{"compound": "rhombohedral YInN₂", "space_group": "#166", "system": "carriers: electrons", "method": "full matrix elements in PBEsol, on HSE06's bands", "electron mobility μe (full matrix elements) [cm²/(V s)]": 960}
{"compound": "2H-MoSe2", "space_group": "P63/mmc", "method": "full matrix elements in PBEsol, on HSE06's bands", "electron mobility μe (full matrix elements) [cm²/(V s)]": 160}
{"compound": "3C-carborundum", "space_group": "#216", "system": "carriers: electrons", "method": "full matrix elements in PBEsol, on HSE06's bands", "electron mobility μe (full matrix elements) [cm²/(V s)]": 2300}
{"compound": "tetragonal AgBS₂", "space_group": "#122", "system": "carriers: both", "method": "full matrix elements in PBEsol, on HSE06's bands", "electron mobility μe (full matrix elements) [cm²/(V s)]": 280, "hole mobility calculated with full matrix elements [cm²/(V s)]": 36}
{"compound": "LiAsO3", "space_group": "R3c", "system": "carriers: electrons", "method": "full matrix elements in PBEsol, on HSE06's bands", "electron mobility μe (full matrix elements) [cm²/(V s)]": 97}
{"compound": "ScTeI", "space_group": "Pmmn", "system": "carriers: electrons", "method": "full matrix elements in PBEsol, on HSE06's bands", "electron mobility μe (full matrix elements) [cm²/(V s)]": 24}